formula	symmetry	theory	lattice parameter along the a axis [Å]	unit-cell edge length b [Å]	lattice parameter c [Å]	β angle of the conventional unit cell [deg]
ordered Zr0.375Ti0.625Si	Pm	DFT (r2SCAN)	6.707	3.697	10.26	90.41